Mo in P63/mmc / PW91 (remark: doubtful) / avg. Fermi velocity vF 4.977 10⁵ m/s
rhombohedral B₆AlSb₇ in R3 / DFT-PBE / reciprocal of the direction-averaged inverse hole effective mass 0.196 m_e